Computed values

| formula | space group | functional | E_f [eV per atom] |
|---|---|---|---|
| I14 Mn7 Pt2 | No. 147 | r²SCAN+U+rVV10 | -0.66 |
| Ge1 O6 Se1 Te1 | No. 198 | r²SCAN+rVV10 | -1.27 |